Compound & Method & Nearest Mo neighbor distance at the minimum-energy binding site [Å] & had at the global-minimum site (zero at the clean surface's outermost atom) [Å] & Atoms-in-molecules (AIM) charge at the lowest-energy site [e] & Unsigned Hirshfeld spin moment of the adatom in its ground-state adsorption site [μB] \\
\hline
single Bi adatom on the Mo(110) surface & r2SCAN+rVV10 & 2.80 & 2.26 & -0.29 & 0.00 \\